ordered Hf0.5Ti0.5Te2 in P2/m; r2SCAN+D3(BJ); density of states within about 0.2 eV of the Fermi level 0.323 states/eV per atom
Pd5AuIn2 in I4/mmm, neutral Au vacancy, 32-atom cell, from the pure elements; LAK (remark: doubtful: it includes the strain energy of another functional's geometry); formation energy 0.57 eV
FeGaGe in Fddd, (010) facet, 8.5 Å film; DFT-r2SCAN; work function 4.18 eV
SrRh4P3 in P4/mmm, neutral missing rhodium atom (VRh), 32-atom cell; DFT-HSE06; density of states within about 0.4 eV of the Fermi level 0.311 states/eV per atom
Sc3C2 in P-3m1, neutral Sc vacancy (3-fold site), 35-atom cell, C-rich; r2SCAN+D3(BJ); formation energy 4.39 eV
Ni2AuIn4 in R-3m, (10-11) facet, 3.6 Å film; DFT-PBEsol (remark: doubtful); density of states within about 0.2 eV of the Fermi level 0.483 states/eV per atom
BaCrP2O7 in P-1, neutral O vacancy (site 3 of 7), 44-atom cell; AM05; net spin moment of the cell 16 μB; largest spin moment on one atom 3.717 μB
Ag4Cu2Al7In in Cm, middle pair; PET-OMAD-S (machine-learned potential); interaction energy of the pair (negative for attraction) 0.073 eV
Ti8ZnSb2 in C2/m, (100) surface, 13.5 Å film; PET-MAD-S 1.6 (machine-learned potential); surface energy 1.46 J/m2
Mg6Sn5Bi in Immm, (001) facet, 21.7 Å film; r2SCAN+D3(BJ); work function 3.85 eV
In2Ga6As5Sb3 in P3m1, phosphorus replacing arsenic (PAs) (site 3 of 5), 1 in 15; DFT-r2SCAN; substitution energy 0.08 eV
NaCrSe2 in R3m; HSE03; calculated band gap 1.16 eV